With PBE, we obtain for a two-dimensional crystal of Cu2MoS4 an electron affinity χ of 4.4 eV.
With PBE0@PBE, we obtain for a sheet of Sb2Ge3O9 (+1.5% uniaxial strain in its plane, at right angles to a shortest lattice vector, other dimensions held) an electron affinity χ of 1.4 eV.
Calculations on a two-dimensional crystal of WTe2 with r2SCAN yield an electron affinity χ of 3.8 eV.
With PBE, we obtain for a two-dimensional crystal of GeSb2Te4 an electron affinity χ of 4.2 eV.
With HSE06, we obtain for a sheet of GaTe (+0.75% biaxial strain in its plane) an electron affinity χ of 3.5 eV.
With HSE03, we obtain for a two-dimensional crystal of MoSe2 (+1% uniaxial strain along the shortest lattice vector) an electron affinity χ of 3.9 eV.
With HSE06, we obtain for a two-dimensional crystal of TiPt2S2Se4 (remark: doubtful) an electron affinity χ of 4.7 eV.
With PBE, we obtain for a two-dimensional crystal of PbBi2Se4 (in-plane uniaxial ε = +3%, ⊥ shortest lattice translation) an electron affinity χ of 5.2 eV.
Calculations on a sheet of Sb2Te3 (-1% biaxial strain in its plane) with PBE yield an electron affinity χ of 4.2 eV.
Calculations on a two-dimensional crystal of GeBi2S2Te2 (in-plane uniaxial ε = +0.8%, ⊥ shortest lattice translation) with HSE06 (remark: doubtful) yield an electron affinity χ of 4.7 eV.
With HSE06@PBE, we obtain for a two-dimensional crystal of Bi2S3 (+3.6% in-plane biaxial strain) an electron affinity χ of 5.5 eV.
With LDA, we obtain for a sheet of In2TaNbP4Br4 (remark: doubtful) an electron affinity χ of 5.7 eV.
With r2SCAN, we obtain for a two-dimensional crystal of GeSe2 an electron affinity χ of 5.7 eV.
With HSE06, we obtain for a two-dimensional crystal of TiBr3 an electron affinity χ of 4.3 eV.
With PBE0@PBE, we obtain for a two-dimensional crystal of InS (-1.5% in-plane biaxial strain) an electron affinity χ of 3.7 eV.
Calculations on a two-dimensional crystal of WMoS4 with r2SCAN+SOC yield an electron affinity χ of 4.3 eV.
Calculations on a two-dimensional crystal of NbReS4 (+1.6% in-plane biaxial strain) with LDA yield an electron affinity χ of 5.0 eV.
Calculations on a two-dimensional crystal of Sn2BiNbO6 (+0.8% in-plane biaxial strain) with PBEsol yield an electron affinity χ of 2.9 eV.
Calculations on a sheet of ZrSn3S8 (+1.2% biaxial strain in its plane) with LDA yield an electron affinity χ of 6.2 eV.
With PBEsol, we obtain for a sheet of PtS2 an electron affinity χ of 4.7 eV.
With PBEsol, we obtain for a two-dimensional crystal of GeSb2Se2Te2 (+2.4% in-plane biaxial strain) (remark: doubtful) an electron affinity χ of 4.3 eV.
Calculations on a sheet of CuBr (on the lattice of CuI) with HSE06 yield an electron affinity χ of 3.2 eV.
With rev-vdW-DF2, we obtain for a two-dimensional crystal of Sn2SeTe an electron affinity χ of 3.8 eV.
Calculations on a two-dimensional crystal of Hf2ZrS6 (-2% in-plane biaxial strain) with HSE06@PBE yield an electron affinity χ of 4.9 eV.